Calculated properties

Within B2GP-PLYP-D3(BJ)//ωB97X-D3(BJ), gaseous Mn(CO) (name: carbonylmanganese) (remark: not checked against measurements; spin-contaminated) is found to have an anion VDE of 1.04 eV.
Within PBE0-D3(BJ)//ωB97X-D3(BJ), gaseous C2HF (name: fluoroacetylene) (remark: not checked against measurements; the ion is at best metastable) is found to have an anion VDE of 1.51 eV.
gaseous FeF (name: iron monofluoride) was studied in r2SCAN-D4//ωB97X-D3(BJ) (remark: not checked against measurements), where its anion VDE equals 1.45 eV.
Within r2SCAN-D4//ωB97X-D3(BJ), gaseous W(OH) (name: hydroxotungsten) (remark: not checked against measurements) is found to have an anion VDE of 0.85 eV.
gaseous SiHFCl2 (name: dichlorofluorosilane) was studied in PBE0-D3(BJ)//ωB97X-D3(BJ) (remark: not checked against measurements), where its anion VDE equals 2.67 eV.
gaseous MoH2Cl4 (name: tetrachlorodihydridomolybdenum) was studied in ωB97M-V//ωB97X-D3(BJ) (remark: not checked against measurements), where its vertical detachment energy of the rearranged anion equals 3.41 eV.
Within B2GP-PLYP-D3(BJ)//ωB97X-D3(BJ), gaseous C2N2 (name: cyanogen) (remark: not checked against measurements) is found to have an anion VDE of 0.53 eV.
gaseous MnI(CO)5 (name: pentacarbonyliodomanganese) was studied in B2GP-PLYP-D3(BJ)//ωB97X-D3(BJ) (remark: not checked against measurements; spin-contaminated; probably a little low, as the bonds to iodine come out too short), where its anion VDE equals 2.11 eV.
Within B2GP-PLYP-D3(BJ)//ωB97X-D3(BJ), gaseous PdCp (name: (cyclopentadienyl)palladium) (remark: not checked against measurements) is found to have a vertical detachment energy of the rearranged anion of 1.87 eV.
Within CCSD(T)//ωB97X-D3(BJ), gaseous RhF(NH2) (name: amidofluororhodium) (remark: not checked against measurements) is found to have an anion VDE of 2.30 eV.
Within ωB97M-V//ωB97X-D3(BJ), gaseous NbI (name: niobium monoiodide) (remark: not checked against measurements; a ground state's spin is unsure; probably a little low, as the bonds to iodine come out too short) is found to have an anion VDE of 1.30 eV.
gaseous Si(nPr)F3 (name: trifluoro(propyl)silane) was studied in B2GP-PLYP-D3(BJ)//ωB97X-D3(BJ) (remark: not checked against measurements; the ion is at best metastable), where its anion VDE equals 1.58 eV.
Within ωB97M-V//ωB97X-D3(BJ), gaseous SiMe3(NCO) (name: (isocyanato)trimethylsilane) (remark: not checked against measurements; the ion is at best metastable) is found to have an anion VDE of 1.18 eV.
gaseous ZrF2(NMe2)2 (name: bis(dimethylamido)difluorozirconium) was studied in r2SCAN-D4//ωB97X-D3(BJ) (remark: not checked against measurements; the ion is at best metastable), where its anion VDE equals 1.14 eV.
Within r2SCAN-D4//ωB97X-D3(BJ), gaseous RhH2Cl (name: chlorodihydridorhodium) (remark: not checked against measurements) is found to have an anion VDE of 3.06 eV.
gaseous Zr(MeCp) (name: (methylcyclopentadienyl)zirconium) was studied in B2GP-PLYP-D3(BJ)//ωB97X-D3(BJ) (remark: not checked against measurements; an electronic state is unsure), where its anion VDE equals 0.79 eV.
gaseous CrO2(NH2)2 (name: diamidodioxochromium) was studied in r2SCAN-D4//ωB97X-D3(BJ) (remark: not checked against measurements; the double hybrid and the other functionals disagree), where its anion VDE equals 2.46 eV.
Within B2GP-PLYP-D3(BJ)//ωB97X-D3(BJ), gaseous WF2(OH) (name: difluoro(hydroxo)tungsten) (remark: not checked against measurements) is found to have an anion VDE of 1.22 eV.
gaseous pyridazine was studied in ωB97M-V//ωB97X-D3(BJ) (remark: not checked against measurements; more diffuse functions might bind the anion more; the ion is at best metastable), where its anion VDE equals 0.03 eV.
Within PBE0-D3(BJ)//ωB97X-D3(BJ), gaseous C2H5Cl (name: chloroethane) (remark: not checked against measurements; not a one-electron transition, so may not be a spectrum's first strong band) is found to have an anion vertical detachment energy (anion consists of loosely bound fragments) of 3.35 eV.
gaseous IrCp(CO)(SMe2) (name: carbonyl(cyclopentadienyl)(dimethyl sulfide)iridium) was studied in ωB97M-V//ωB97X-D3(BJ) (remark: not checked against measurements; the ion is at best metastable), where its anion vertical detachment energy (anion consists of loosely bound fragments) equals 2.01 eV.
gaseous RuO(OH)2 (name: dihydroxooxoruthenium) was studied in ωB97M-V//ωB97X-D3(BJ) (remark: not checked against measurements), where its anion VDE equals 2.26 eV.
Within PBE0-D3(BJ)//ωB97X-D3(BJ), gaseous IrCp(CNMe) (name: (cyclopentadienyl)(methyl isocyanide)iridium) (remark: not checked against measurements) is found to have an anion VDE of 1.63 eV.
Within B2GP-PLYP-D3(BJ)//ωB97X-D3(BJ), gaseous SiMeF3 (name: trifluoro(methyl)silane) (remark: not checked against measurements; the ion is at best metastable) is found to have an anion VDE of 1.55 eV.